First-principles data

Compound	Symmetry	Theory	Result	experiment
BaTmFe4O7	P21	HSE06	electronic permittivity 4.40; refractive index 2.10; birefringence 0.048; reflectance below the gap 0.126; electronic polarisability 22.6 Å³ per formula unit	-
Gd2(C3H2O6)3·6H2O	R32	HSE06	electronic permittivity 2.33; refractive index 1.53; birefringence 0.038; reflectance below the gap 0.043; electronic polarisability 39.8 Å³ per formula unit	-
GaTaO4	C2/m	r²SCAN	electronic permittivity 3.95; ionic permittivity 9.26; refractive index 1.99; birefringence 0.084; reflectance below the gap 0.109; electronic polarisability 8.82 Å³ per formula unit	-
Sb6O7(SO4)2	Ccc2	HSE06	electronic permittivity 3.86; refractive index 1.96; birefringence 0.085; reflectance below the gap 0.106; electronic polarisability 39.7 Å³ per formula unit	-
K3SbS4	Cmc21	r2SCAN and r2SCAN+rVV10	electronic permittivity 3.71; ionic permittivity 3.22; refractive index 1.93; birefringence 0.018; reflectance below the gap 0.100; electronic polarisability 25.7 Å³ per formula unit	-
Mg2AlVO6	R3	r²SCAN	electronic permittivity 4.89; ionic permittivity 15.9; refractive index 2.21; birefringence 0.004; reflectance below the gap 0.142; electronic polarisability 12.8 Å³ per formula unit	-
CrVO4-type InPO4	-	r²SCAN	electronic permittivity 3.04; ionic permittivity 5.50; refractive index 1.74; birefringence 0.021; reflectance below the gap 0.073; electronic polarisability 7.05 Å³ per formula unit	refractive index 1.623 (orthorhombic, greatest principal value)
CaAg2Te2	P-3m1	HSE06	electronic permittivity 7.60; refractive index 2.76; birefringence 0.100; reflectance below the gap 0.219; electronic polarisability 22.2 Å³ per formula unit	-